Computed values

PBEsol gives the point defect Mo(Ta) in wolframite TaInO4 (P2/c) (site fraction 1/4) an energy of substitution of 3.9 eV.
HSE06 gives the point defect Bi(Cd) in ZnCdMg2S4 (I-42m) (site fraction 1/4) (remark: doubtful: it includes the strain energy of another functional's geometry) an energy of substitution of 3.2 eV.
r²SCAN gives the point defect Mo(Hf) (3-fold site) in Co2Hf5Sb (Fmmm) (site fraction 1/20) an energy of substitution of 1.3 eV.
r²SCAN+rVV10+SOC gives the point defect Rh(Si) in CaF2-type NiSi2 (site fraction 1/32) (remark: doubtful) an energy of substitution of -1.4 eV.
PET-OMat-S (machine-learned potential) predicts that the point defect In(Al) (next to 3 Al and 5 Au) in Al5Au5Sr2 (Pmmm) (site fraction 1/10) has an energy of substitution of 0.4 eV.
N12 predicts that Ga substituting for In (12-fold site) in Sc3Rh2In4 (P-6) (1 in 12) has an energy of substitution of -0.4 eV.
r²SCAN+SOC gives Pt substituting for Rh (next to 10 Ir and 2 Rh) in Ir5Rh3 (Cmmm) (1 in 12) (remark: doubtful: it includes the strain energy of another functional's geometry) an energy of substitution of 0.3 eV.
PBEsol gives the point defect Pd(Ti) in tetragonal TiSrO3 (I4/mcm) (site fraction 1/8) an energy of substitution of 8.5 eV.